First-principles data

Within r2SCAN, interstitial Pt at the Frank partial of interstitial type in Si [Fd-3m] (Burgers vector 1/3⟨111⟩, line along ⟨110⟩, fault plane (111), core structure: 5/7 ring, with every atom fourfold, one defect per 15.4 Å of line) is found to have a distance from Pt to its nearest atom (in the bulk, charge 0) of 2.40 Å, a Löwdin charge of Pt (in the bulk, charge 0) of 0.32 e and a relaxation volume (in the bulk, charge 0) of 14.0 Å³.

A Zn atom (bonded to 4 O; 3.40 Å from the defect) at an O vacancy (charge 0; the missing O was bonded to 2 In and 1 Ga; nearest metals In at 1.5 Å, In at 2.0 Å, Ga at 2.1 Å, Ga at 3.2 Å and Zn at 3.4 Å) in In-Ga-Zn oxide (amorphous, 2:1:2 metal atomic ratio) was studied in HSE06 on r2SCAN geometries (remark: such values missed their lab check; a learned potential made the glass), where its quadrupole coupling C_Q of ⁶⁷Zn equals 9.5 MHz.

Within transition-state theory on HSE06-D3(BJ)//r2SCAN+rVV10, the ligand transfer F* + Hacac → acac* + HF, which hands acac to a top Ca atom (originally bonded to 7 F) on CaF2(111) (1.52 nm² cell) (remark: r2SCAN+rVV10 missed its lab check on barriers; a lower path may exist; the products lie above the transition state) is found to have a log10 of the rate of crossing the barrier in s⁻¹ (from the gas at 1 Torr, per free site, 150 °C) of 1.1, a log10 of the rate of crossing the barrier in s⁻¹ (from the gas at 1 Torr, per free site, 250 °C) of 0.8, a log10 of the rate of crossing the barrier in s⁻¹ (from the gas at 1 Torr, per free site, 350 °C) of 0.7, a log10 of the rate constant of crossing the barrier in s⁻¹ (from the adsorbed state, 150 °C) of 4.4, a log10 of the rate constant of crossing the barrier in s⁻¹ (from the adsorbed state, 250 °C) of 5.9 and a log10 of the rate constant of crossing the barrier in s⁻¹ (from the adsorbed state, 350 °C) of 7.0.

Within r2SCAN+rVV10, the reaction GaCl3(g) → GaCl2* + Cl* (dissociative adsorption; GaCl2 goes to the Sb atom and Cl to the Al atom) at two bonded surface atoms (bare Al and bare Sb) on clean AlSb(110) (1.61 nm² cell) (remark: not checked against measurements; other bonds change too) is found to have a reaction energy (from the separated reactants to the product) of -2.18 eV.

Within HSE06, a substitutional oxygen impurity at the nitrogen site next to a substitutional magnesium impurity at the boron site in h-BN (at the measured lattice, charge -1, spin 1/2, about Cs symmetry, nucleus: Mg with 3 N at 1.92 to 2.29 Å and 1 O at 2.01 Å, part of the defect, 2.39 Å from the atom with the most spin) (remark: the isotropic part lacks core polarization) is found to have an isotropic ²⁵Mg hyperfine coupling a of -49.9 MHz and an axial ²⁵Mg hyperfine coupling b (A∥ = a + 2b) of -3.99 MHz.

Within HSE06 ΔSCF on r2SCAN+rVV10 geometries, a C atom (bonded to 3 H and Si; C-Si 1.87 Å) of intact adsorbed SiMe2Cl2 on hydroxylated monoclinic HfO2(-111), with 2.3 terminal OH and 2.3 bridging OH per nm² (coverage 0.76 per nm²) (remark: not checked against measurements; partly dissociated, with a bond stretched by over 18%; at best metastable, as a reacted form is lower) is found to have a core-level C 1s binding-energy shift (relative to C bonded to 3 H and Si in gaseous SiMe2Cl2) of -1.19 eV.

Within ωB97M-V/SMD//B3LYP-D4, HF-mediated Sn–O bond scission in the SnO2 model cluster Sn(OH)3-OSn(OH)3 in water (6 additional explicit waters, etchant concentration 1 mol/L, via initial coordination of the entering group to the metal) (remark: this method missed its lab check; the vibrations don't confirm a saddle; the metal has fewer neighbors than in many solids, so may react far more easily than its film; the metal may hold too few waters; ωB97M-V's barriers on metals are below measured ones; forms with a further bridge, which can be much lower, were left out) is found to have a gas-phase electronic part of the Gibbs energy barrier at 25 °C of 15.1 kJ/mol, a continuum solvation part of the Gibbs energy barrier at 25 °C of 43.3 kJ/mol, a zero-point part of the Gibbs energy barrier at 25 °C of -2.1 kJ/mol, a thermal enthalpy part of the Gibbs energy barrier at 25 °C of -1.6 kJ/mol and an entropic (-TΔS) part of the Gibbs energy barrier at 25 °C of 1.7 kJ/mol.

Within LC-ωPBE-D3(BJ)/SMD//B3LYP-D4, HBr-mediated Ga–Sb bond scission in the GaSb model cluster Ga(OH)2(H2O)-SbH2 in water (pathway with the new ligand coordinating to the metal first, 3 additional explicit waters, preformed etchant complex at 1 mol/L) (remark: this method missed its lab check; the change with temperature is unreliable; the metal has fewer neighbors than in many solids, so may react far more easily than its film; the metal may hold too few waters; ωB97M-V's barriers on metals are below measured ones) is found to have a log10 of the Eyring rate per bond in s⁻¹ (80 °C, 1 mol/L of preassociated etchant) of -1.1.

Within r2SCAN + one-dimensional multiphonon theory with HSE06 coupling, a substitutional cobalt impurity at the silicon site in 3C-SiC [F-43m, cubic] (net magnetization 1 μB (q = 0), 2 μB (q = -1), metastable geometry for q = -1) (remark: the carrier changes its orbital on the way; from an extrapolated curve; other routes probably dominate; such values missed their lab check badly, and real capture can be far faster) is found to have a direct multiphonon capture cross-section at 300 K (hole capture at charge -1) of 5.3e-19 cm².

An interstitial hydrogen atom next to a substitutional aluminum impurity at the silicon site in beta-Si3N4 [P63/m, hexagonal] (overall spin moment 1 μB when the defect charge is -1, 0 μB when it is -2) was studied in DD-r2SCAN (remark: one charge is never the lowest (negative U); it has rearranged away from the named sites; the pair isn't bound at some charges), where its transition level above valence band (-1/-2) equals 3.85 eV and its transition level below conduction band (-1/-2) equals 3.10 eV.

The reaction AsH3(g) → AsH2* + H* (dissociative adsorption) at the two atoms of one dimer (bare As and bare As) on clean AlAs(001)-c(4×4)β surface (centrally placed dimer of its block, 1.28 nm² slab cell) was studied in r2SCAN+rVV10, where its change in the cell's outward dipole (at the transition state, from the surface before the step) equals 0.01 e Å and its Hirshfeld charge of the reacting H atom (at the transition state) equals -0.01 e.

Within PBEsol on HSE06 geometries, a substitutional lanthanum impurity at the aluminum site next to a substitutional gallium impurity at the aluminum site in corundum (Al2O3) (charge +2, spin 1, about C1 symmetry, nucleus: Ga with 5 O at 1.82 to 2.13 Å, part of the defect, 2.37 Å from the atom with the most spin) is found to have a quadrupole coupling eQVzz/h of ⁶⁹Ga of 28.1 MHz and a net spin on the atom (in its Voronoi cell) of -0.001 electrons.

Within HSE06 on r2SCAN+rVV10 geometries, P42/nmc tetragonal Hf0.25Zr0.75O2, Mg on 3.12% of cation sites, compensating O vacancies on 1.56% of O sites (fully relaxed Zr24Hf7MgO63 supercell, one special quasi-random structure) (remark: the same calculation in r2SCAN+rVV10 missed its lab check) is found to have an energy relative to the polar Pca21 phase of 30.2 meV per formula unit.

A C atom (in C5H8O2; bonded to 3 H and C; one of 2 alike) of reacted acetylacetone (enol) (turned into C6H11O2 (with CH3 from the slab, on Si)) on CH3-terminated α-cristobalite SiO2(101) (4.9 Si-CH3/nm²) (coverage 0.61 × 10¹⁴ cm⁻²) was studied in HSE06 ΔSCF on r2SCAN+rVV10 geometries (remark: not checked against measurements; other products may be lower), where its core-level C 1s binding-energy shift (relative to C bonded to 3 H and C in gaseous Hacac, a mean over 2 such atoms) equals -1.59 eV.

Within HSE06, a substitutional oxygen impurity at the arsenic site next to a substitutional beryllium impurity at the gallium site in zinc-blende GaAs (charge -1, spin 1/2, about Cs symmetry, nucleus: O with 1 Be at 1.62 Å and 2 Ga at 2.02 Å, part of the defect, 3.08 Å from the atom with the most spin) (remark: this charge is never the stable one) is found to have an isotropic ¹⁷O hyperfine coupling a of -105 MHz, an axial ¹⁷O hyperfine coupling b (A∥ = a + 2b) of -7.52 MHz, a quadrupole coupling eQVzz/h of ¹⁷O of 6.09 MHz, a field-gradient asymmetry η of 0.46, a net spin on the atom (in its Voronoi cell) of 0.082 electrons and a net s spin on the atom (in its PAW sphere) of 0.012 electrons.

4-layer GaSe with AbbA CaaC AbbA BaaB stacking (stacking sequence read from the bottom up, capital letters denote anions) was studied in HSE06 on r2SCAN+rVV10 geometries (remark: not checked against measurements), where its share of the conduction band minimum on layer 1 from the bottom equals 19 %, its share of the conduction band minimum on layer 2 from the bottom equals 32 %, its share of the conduction band minimum on layer 3 from the bottom equals 31 % and its share of the conduction band minimum on layer 4 from the bottom equals 18 %.

A substitutional zirconium impurity at the magnesium site in B1 MgO (overall spin moment 1 μB when the defect charge is +1, 2 μB when it is 0) was studied in r2SCAN + one-dimensional multiphonon theory with HSE06 coupling (remark: from an extrapolated curve; other routes probably dominate; such values missed their lab check badly, and real capture can be far faster), where its direct multiphonon capture cross-section at 300 K (electron capture at charge +1) equals 2.2e-19 cm².

Within transition-state theory with Eckart tunneling on ωB97M-V//ωB97X-D3(BJ), the gas-phase abstraction TaH3Cp2 + CH3 → TaH2Cp2 + CH4 (remark: not checked against measurements; strong spin-orbit coupling is left out) is found to have a log10 of the rate constant in cm³ molecule⁻¹ s⁻¹ (100 °C, high-pressure limit) of -14.0, a log10 of the rate constant in cm³ molecule⁻¹ s⁻¹ (200 °C, high-pressure limit) of -13.7, a log10 of the rate constant in cm³ molecule⁻¹ s⁻¹ (300 °C, high-pressure limit) of -13.5 and a log10 of the rate constant in cm³ molecule⁻¹ s⁻¹ (400 °C, high-pressure limit) of -13.3.

a Si dangling bond (backed by two Si and one O) near the interface of HfO2 on Si(001) (0.6 Å into the Si from interface 2, the lower (001) face of Si against HfO2, total charge -1, reaction: Si-H + H in a bond of the channel → bare Si + H2) was studied in HSE06 (remark: one path at one site in one model; the bonds that change differ from those named; an end point may not be fully relaxed; the path dips below its end; this method missed its lab check), where its energy of the final state relative to the neutral dangling bond alone, H2 in the gas and an electron at the conduction edge of Si equals 0.18 eV.

the reaction C2* → 2 C* on Al/Co-terminated CoAl(110) precovered with 14.3 Al per nm² (0.91 nm² cell) was studied in RPBE//rev-vdW-DF2 (remark: the barrier may be too high, as the path starts above the reactants' lowest state; the surface itself rearranges), where its energy of the transition state less that on the clean surface, both relative to the gas equals -0.19 eV.

Within HSE06, an O vacancy with added 2 F near the interface of amorphous HfO2 on amorphous Al2O3 (0.1 Å into the amorphous Al2O3 from interface 1) (remark: one site in one model; includes a wider rearrangement of the stack; its depth differs with its charge; not checked against measurements) is found to have a binding energy (positive if bound) relative to 2 free F atoms (charge 0 before and after) of 13.01 eV and a binding energy (positive if bound) relative to 2 free F atoms (Fermi level at the CBM of amorphous HfO2) of 12.32 eV.

Within HSE06, a substitutional rhenium impurity at the gallium site in wurtzite GaN [P63mc, hexagonal] (charge +2, spin 1, about C3v symmetry, nucleus: N with 4 Ga at 1.93 to 1.96 Å, 3.77 Å from the atom with the most spin, mean of 6 alike) is found to have an isotropic ¹⁴N hyperfine coupling a of 0.72 MHz, an axial ¹⁴N hyperfine coupling b (A∥ = a + 2b) of 0.14 MHz, a net spin on the atom (in its Voronoi cell) of 0.005 electrons and a net p spin on the atom (in its PAW sphere) of 0.003 electrons.

The mean spectrum of 8 random O atoms in a-Ga-Zn-O (cation ratio Ga:Zn = 1:2) (undefected host, quenched structure no. 6, broadening width 1 eV, energies corrected to reproduce the experimental peak in ZnO) was studied in r2SCAN with a full core hole (remark: not checked against measurements; a learned potential made the glass), where its peak cross-section of the O K-edge absorption (the only peak) equals 1.13 Mb.

The reaction N2H4 → NHNH2* + H* (dissociative adsorption) on Ni(111) clean surface (0.83 nm² supercell) was studied in r2SCAN+rVV10, where its H-N distance at the transition state (a bond that the reaction breaks) equals 1.43 Å and its lower bound on the transition state's imaginary frequency equals 1166 cm-1.